DFT results

At the HSE level, the (100) surface plane of orthorhombic AgCd₂GaS₄ (Pmn2₁) (S-terminated, with 2 Cd beneath, from the bulk band edges) shows an ionization energy of 6.56 eV.
At the r²SCAN level, the (011) surface plane of triclinic Na₂Cr₂O₇ (P1̄) (terminated by half a layer of O, with O, Cr, half a layer of O and Na₂CrO₃ beneath, from the bulk band edges) shows an electron affinity χ of 5.34 eV.
According to r²SCAN+rVV10 with HSE06 band edges, N on Te's site in ZnTe (F-43m) (in the growth that favours it most) has a formation energy in the 0 charge state with the Fermi level at the valence band maximum of 2.83 eV and a formation energy in the -1 charge state with the Fermi level at the valence band maximum of 2.90 eV.
According to r²SCAN, the (110) surface of GeB3 (Imma) (ending in B over 2 B) has an energy of occupied surface states above the valence band maximum of 0.46 eV, a bulk CBM minus lowest unoccupied surface-state energy of 0.41 eV and an average surface stress (f_xx + f_yy)/2 (positive in tension) of -1.2 N/m.
At the r²SCAN level, monoclinic La₅Nb₂O₁₂ (C2/m) shows a formation energy per atom of -3.52 eV atom⁻¹.
According to r²SCAN, the (011̄2) surface plane of trigonal BaYPd₂As₂ (P3̄m1) (Pd-terminated, with As beneath) has a surface energy σ of 0.87 J/m^2.
According to r²SCAN, the (101̄) surface plane of monoclinic CsNS₂O₄F₂ (P2₁/c) (O-terminated, with N beneath) has a calculated E_g,surf of 6.42 eV.
At the r²SCAN level, the (001) surface plane of orthorhombic AgCrHfS₄ (Imma) (terminated by 2 S, with 2 Hf beneath, from the bulk band edges) shows an electron affinity χ of 4.79 eV.